Compound; Symmetry; Theory; Remark; Electronic density of states near the Fermi level (within about 0.4 eV) [states/eV per atom]
Sb; Pm-3m; DFT-PBEsol; doubtful; 0.494